Calculated properties

- 4H-CSi, vanadium at the silicon position, lowest-energy structure taken separately for each charge: DD-r2SCAN (remark: not checked against measurements) lowest principal elastic dipole moment at charge 0 (positive sign: defect expands the lattice) 3.3 eV, intermediate principal elastic dipole component, charge 0 (sign convention: positive = expansive) 5.5 eV, maximum eigenvalue of the elastic dipole tensor Pij for q = 0 (positive = expansive) 8.0 eV